Crystal	System	Method	Remark	ΔE relative to the polar Pca2_1 phase [meV per formula unit]
oxygen-deficient tetragonal Hf₀.₇₅Zr₀.₂₅O₂ (P42/nmc), 4.69% of O sites vacant with no charge compensation	0 GPa, Hf₂₄Zr₈O₆₁ quasirandom supercell, single configuration	DFT (LDA)	the same calculation in r2SCAN+rVV10 missed its lab check	44.1
magnesium-doped Hf₀.₅Zr₀.₅O₂, antipolar orthorhombic phase (Pbca), 3.12% of cation sites doped, 1.56% of oxygen sites vacant as compensation	0 GPa, Zr₁₆Hf₁₅MgO₆₃ quasirandom supercell, single configuration	DFT-PBEsol	not checked against measurements	-10.8
cadmium-doped tetragonal HfO₂ (space group P42/nmc) with Cd on 6.25% of its cation sites and compensating vacancies on 3.12% of its O sites	0 GPa, Hf₃₀Cd₂O₆₂ quasirandom supercell, single configuration	HSE06 on r2SCAN+rVV10 geometries	the same calculation in r2SCAN+rVV10 missed its lab check; the tetragonal cell is distorted, and is tetragonal only on average	2.2
non-polar orthorhombic Hf₀.₅Zr₀.₅O₂ (space group Pbcn) doped with 3.12 cat.% Ge	0 GPa, Zr₁₆Hf₁₅GeO₆₄ quasirandom supercell, single configuration	DFT-PBEsol	not checked against measurements	69.3
t-phase (P42/nmc) Hf₀.₅Zr₀.₅O₂ with Gd and Ti dopants on 6.25% and 3.12% of the cation sites and compensating vacancies on 1.56% of the O sublattice	0 GPa, Zr₁₅Hf₁₄Gd₂TiO₆₃ quasirandom supercell, single configuration	DFT-PBEsol	the same calculation in r2SCAN+rVV10 missed its lab check	4.3
monoclinic P21/c HfO₂ with 9.38% cation-site Co doping and 4.69% of O sites vacant for charge compensation	0 GPa, Hf₂₉Co₃O₆₁ quasirandom supercell, single configuration	r2SCAN+rVV10	not checked against measurements	-36.5
monoclinic HfO₂ (P21/c) alloyed with La and W at 12.5% and 6.25% of the metal sites, respectively	0 GPa, Hf₂₆La₄W₂O₆₄ quasirandom supercell, single configuration	DFT (LDA)	not checked against measurements; the monoclinic phase is strongly distorted	-18.6
non-polar orthorhombic HfO₂ (space group Pbcn) doped with 9.38 cat.% Ce	0 GPa, Hf₂₉Ce₃O₆₄ quasirandom supercell, single configuration	DFT-PBEsol	not checked against measurements	59.3
monoclinic (P21/c) ZrO2 with Bi on 12.5% of the cation sites and compensating vacancies on 3.12% of the O sites	stress-free, one quasi-random Zr28Bi4O62 cell	DFT (LDA)	not checked against measurements; the monoclinic phase is strongly distorted	-6.7
lutetium-doped tetragonal Hf₀.₅Zr₀.₅O₂ (space group P42/nmc) with Lu on 6.25% of its cation sites and compensating vacancies on 1.56% of its O sites	0 GPa, Hf₁₅Zr₁₅Lu₂O₆₃ quasirandom supercell, single configuration	r2SCAN+rVV10	this method missed its lab check	24.0
tetragonal (P42/nmc) HfO2 with Ta on 3.12% of the cation sites and N on 1.56% of the anion sites	stress-free, one quasi-random Hf31TaO63N cell	r2SCAN+rVV10	this method missed its lab check; the tetragonal cell is distorted, and is tetragonal only on average	77.6
t-Hf₀.₅Zr₀.₅O₂ (space group P42/nmc) with 3.12% Ge on cation sites and 3.12% uncompensated V_O per O site	0 GPa, Zr₁₆Hf₁₅GeO₆₂ quasirandom supercell, single configuration	DFT-PBEsol	the same calculation in r2SCAN+rVV10 missed its lab check	23.7